Computed values

We ran r2SCAN meta-GGA on cubic AuMgY2 (Fm-3m) (-1% biaxial strain parallel to (111)) and found that its a is 7.307 Å, its D_calc is 6.797 g/cm³, its mean NN distance is 3.150 Å, its shortest bond length from Au to its first coordination sphere is 3.148 Å, its distance from Au to its farthest first-shell neighbor is 3.211 Å and its out-of-plane strain ε_⊥ for the (111) orientation is 0.714 %.
When hexagonal Co3Fe (P-6m2) is calculated with DFT (PBEsol), the a is 2.461 Å, the unit-cell edge length c is 8.098 Å, the D_calc is 9.091 g/cm³ and the mean NN distance is 2.447 Å.
We ran r2SCAN meta-GGA on Zn4ScAlO7 (P63/mmc) and found that its a is 3.224 Å, its unit-cell edge length c is 32.73 Å, its D_calc is 5.023 g/cm³ and its mean NN distance is 1.950 Å. In experiments on it, a = 3.243, c = 32.55 Å ((1,4)-type).
When trigonal GeMn2Rh3 (P-3m1) (at 9 GPa) is calculated with DFT (PBEsol), the a is 4.182 Å, the unit-cell edge length c is 5.133 Å, the D_calc is 10.49 g/cm³, the mean NN distance is 2.555 Å, the shortest bond length from Rh to its first coordination sphere is 2.553 Å and the distance from Rh to its farthest first-shell neighbor is 2.576 Å.